Simulation summary

cubic perovskite SrFeO3 (Pm-3m), neutral O interstitial, 35-atom cell | r2SCAN | mean density of states in a window of roughly ±0.4 eV centred on EF 0.178 states/eV per atom | DOS spin polarization near EF -2.90 % | net spin magnetisation per cell 27.14 Bohr magnetons | largest atomic spin magnetic moment 3.343 Bohr magnetons
tetragonal CoGa2(100) surface (I4/mmm), 7.9 Å film | r2SCAN+rVV10 | surface formation energy 1.67 J/m2
rhombohedral Co3Cu4 (R-3m), Ni on the Cu site (next to 6 Co and 6 Cu), 25% Ni | PBEsol | mean density of states in a window of roughly ±0.4 eV centred on EF 0.950 states/eV per atom | DOS spin polarization near EF -61.19 % | net spin magnetisation per cell 5.375 Bohr magnetons | largest atomic spin magnetic moment 1.638 Bohr magnetons
Cd3Zn5S5Se3 (Pm), Bi substituting for Zn (site 3 of 5), 1 in 10 | r2SCAN | unit-cell parameter a 7.045 Å | lattice constant b 4.063 Å | cell parameter along the c axis 13.45 Å | average bond length at the dopant site (4 nearest neighbors) 2.791 Å | per-atom volume change ΔV/V0 3.748 %
delafossite AgInO2 (R-3m), Te substituting for Ag, 14.3% Te | r2SCAN | unit-cell parameter a 3.282 Å | cell parameter along the c axis 19.18 Å | average bond length at the dopant site (2 nearest neighbors) 2.174 Å | per-atom volume change ΔV/V0 1.066 %
cubic MnRuNiAl (F-43m) | HSE06 (remark: doubtful: it includes the strain energy of another functional's geometry) | formation enthalpy -0.53 eV atom⁻¹
Rb4Au2O (P-1), K substituting for Rb (16-fold site), 1 in 20 | r2SCAN | unit-cell parameter a 4.383 Å | lattice constant b 6.787 Å | cell parameter along the c axis 8.697 Å | mean dopant–nearest-neighbour distance 2.574 Å | per-atom volume change ΔV/V0 -0.595 %
PtPbAsO6 (P312), neutral Li interstitial, 27-atom cell, from the pure elements | LDA (remark: doubtful: it includes the strain energy of another functional's geometry) | defect formation energy -3.33 eV
monoclinic PtSTe (Pm), Bi on the Te site (site 1 of 4), 1 in 8 | PET-MAD-S 1.6 (machine-learned potential) (remark: doubtful: it includes the strain energy of another functional's geometry) | substitution energy 0.12 eV
tetragonal SrAg6Sn2 (P4/mmm), neutral Sr-site vacancy, 36-atom cell | PBEsol | mean density of states in a window of roughly ±0.4 eV centred on EF 0.335 states/eV per atom
ZnSbI (Cmcm), sheet, 1 layer | HSE06+D3 | calculated min. direct gap 1.425 eV
trigonal BeCdZnTe3(11-20) surface (P3m1), 8.5 Å film | PBEsol | electron affinity χ 3.40 eV
CaF2 (Fm-3m), Gd substituting for Ca, 1 in 8 | PBEsol (remark: doubtful) | net spin magnetisation per cell 6.815 Bohr magnetons | largest atomic spin magnetic moment 6.372 Bohr magnetons
triclinic ordered Zr0.6Ti0.4S2 (P-1), N on the S site (site 3 of 5), 1 in 20 | LDA (remark: doubtful: it includes the strain energy of another functional's geometry) | substitution energy 0.72 eV
monoclinic Rb3FeO3 (C2/m), Co on the Fe site, 1 in 6 | r2SCAN | substitution energy 1.14 eV
trigonal ordered Ge1.75Si0.25C (P3m1), neutral Ge-site vacancy (site 2 of 7), 36-atom cell, from the pure elements | r2SCAN | defect formation energy -1.68 eV